Fe6AlGaGe4 (Immm, orthorhombic) by HISS => total magnetic moment per atom 1.28 Bohr magnetons per atom
Ag2NiSnS4 (Fmm2, orthorhombic) by PBEsol => total magnetic moment per atom 0.00 Bohr magnetons per atom
Ba2Mn3As2O2 (I-4m2, tetragonal) by HISS => total magnetic moment per atom 0.56 Bohr magnetons per atom
Mg5TiSn2 (C222, orthorhombic), on the lattice of Mg5TiAl2 by r2SCAN => total magnetic moment per atom 0.19 Bohr magnetons per atom
2H-vanadium(IV) selenide by SCAN => total magnetic moment per atom 0.33 Bohr magnetons per atom
YErC4 (Cmmm), on the lattice of LaYC4 by PBEsol+SOC => total magnetic moment per atom 0.37 Bohr magnetons per atom
Ba3NiO4 (R-3c, rhombohedral) by r2SCAN+rVV10 => total magnetic moment per atom 0.25 Bohr magnetons per atom
CrAl (Pm-3m, cubic) by AM05 (remark: not the ground state) => total magnetic moment per atom 1.33 Bohr magnetons per atom
Nb4Rh4Bi3Sb (P-43m, cubic) by optB88-vdW => total magnetic moment per atom 0.00 Bohr magnetons per atom
Mg2VTaN4 (P2/m, monoclinic), on the lattice of Mg2TiTaN4 by PBEsol => total magnetic moment per atom 0.17 Bohr magnetons per atom
TaFeCoSi (F-43m) by HISS => total magnetic moment per atom 0.50 Bohr magnetons per atom
HfFe5 (F-43m), +2.4% uniaxial strain along [110] by r2SCAN => total magnetic moment per atom 1.96 Bohr magnetons per atom